First-principles data

formula  symmetry  method  remark  result  experimental value
Cd₁₅NiO₁₆  Im3̄m, No. 229  HSE06 hybrid DFT  the magnetic order is undecided  maximum atomic magnetic moment μ_max 1.74 μ_B; saturation magnetisation μ_0M_s 0.06 T; energy of the lowest non-ferromagnetic order relative to the ferromagnetic state 0.0 meV per magnetic atom  -
NiCr₂S₄  C2/m, No. 12  r2SCAN meta-GGA  -  maximum atomic magnetic moment μ_max 2.62 μ_B; saturation magnetisation μ_0M_s 0.00 T  ordered moment 2 μB (monoclinic, for Cr, neutron diffraction)
TcMn₄Ge₃  P3̄1m, No. 162  r2SCAN meta-GGA  -  maximum atomic magnetic moment μ_max 3.57 μ_B; saturation magnetisation μ_0M_s 1.39 T; absolute spin polarisation at the Fermi level 7 %; energy of the lowest non-ferromagnetic order relative to the ferromagnetic state 13 meV per magnetic atom  -
MnZrO₃  R3c, No. 161  HSE06 hybrid DFT  -  maximum atomic magnetic moment μ_max 4.17 μ_B; saturation magnetisation μ_0M_s 0.00 T; energy of the lowest non-ferromagnetic order relative to the ferromagnetic state -30 meV per magnetic atom  -
Re₇Co₃  P2₁, No. 4  r2SCAN meta-GGA  the magnetic order is undecided  maximum atomic magnetic moment μ_max 1.09 μ_B; saturation magnetisation μ_0M_s 0.23 T; absolute spin polarisation at the Fermi level 10 %; energy of the lowest non-ferromagnetic order relative to the ferromagnetic state 3 meV per magnetic atom  -
Ni2V4O9  P-3c1  HSE06 hybrid DFT  -  maximum atomic magnetic moment μ_max 1.67 μ_B; saturation magnetisation μ_0M_s 0.00 T  -
CaDy₃Mn₄Si₄  P4mm, No. 99  r2SCAN meta-GGA  4f moments left out  maximum atomic magnetic moment μ_max 3.60 μ_B; saturation magnetisation μ_0M_s 0.00 T; absolute spin polarisation at the Fermi level 0.00 %; energy of the lowest non-ferromagnetic order relative to the ferromagnetic state -177 meV per magnetic atom  -
Sr₄Cr₃O₉  P3, No. 143  r2SCAN meta-GGA  the magnetic order is undecided  maximum atomic magnetic moment μ_max 2.33 μ_B; saturation magnetisation μ_0M_s 0.04 T; energy of the lowest non-ferromagnetic order relative to the ferromagnetic state -34 meV per magnetic atom  -